Calculated properties

| Formula | Space group | Case | Method | Average DOS within approximately ±0.4 eV of the Fermi level [states/eV per atom] | Degree of spin polarisation around EF [%] | net spin magnetic moment per cell [μ_B] | Maximum local spin moment [μ_B] |
|---|---|---|---|---|---|---|---|
| Pd2NiAu | P4/mmm, no. 123 | silver atom occupying a gold lattice site (AgAu), with 25% silver | r²SCAN-L | 0.890 | -58.72 | 5.722 | 0.956 |